Zr3N4 (Fd-3m) by PET-OMat-S (machine-learned potential) => energy relative to the I-43d structure -26.10 meV/atom